Q: What does GFN1-xTB (tight binding) give for GaAl2P3 [I-4m2, no. 119]?
A: The V/N is 21.8 A^3/atom.